Computed values

Task: estimate the r²SCAN+SOC result for the (110) surface of Sc2CuSe in Cmcm (10.8 Å film) (remark: doubtful: it includes the strain energy of another functional's geometry).
Answer: surface energy 1.36 J/m2